Simulation summary

| formula | case | functional | remark | result |
|---|---|---|---|---|
| monoclinic HfO2(001) between TaN(001) electrodes | Hf atom (bonded to 4 O at 2.01 to 2.10 Å, 1 H at 2.29 Å and 1 N at 2.43 Å; bonded to the added H; 2.5 Å into the monoclinic HfO2(001) from the electrode's outer plane) at interstitial H (1.8 Å into the monoclinic HfO2(001) from the electrode's outer plane) in a stack | LAK ΔSCF on r2SCAN geometries | atoms' shifts narrowly missed their lab check; one small model of the interface; the stack has a lower, rebuilt form; a final state screened by an electron from the metal, up to 1 eV under the poorly screened one; the oxide's binding energies are probably too high | Hf 4f binding energy relative to gas-phase HfF4 (solid referenced to the Fermi level, gas to the vacuum level) -7.71 eV |
| TaBr5 adsorbed on Si-terminated TaSi2(10-12) precovered with 17.7 Ta per nm² | 1.53 nm² cell | optB88-vdW//rev-vdW-DF2 | the same calculation in rev-vdW-DF2 missed its lab check on clean surfaces; the surface itself rearranges; an adsorbed state may be short-lived; it may split as it lands; the layer has a lower arrangement that the search missed | ΔE_ads (negative for stable adsorption) -6.48 eV |
| gas-phase conversion of HfF3I to HfF2I2 via protonolysis by HI with release of HF | - | r2SCAN-D4//ωB97X-D3(BJ) | the same calculation in ωB97M-V missed its lab check on transition metals' reaction enthalpies | enthalpy of reaction at 298 K 43.3 kJ/mol |
| clean Mo(110) | band of the rock of CH3 bonded to Mo and Si (the 3rd highest in wavenumber of 3 such; one mode per cell) at the reacting site before the step Cl* + SiMe3* → SiMe3Cl (earlier: SiMe3Cl dissociates at its bond to Cl), in-plane cell area of 1.1 nm² | rev-vdW-DF2 | such values missed their lab check in r2SCAN+rVV10 | harmonic frequency ω 696 cm⁻¹ |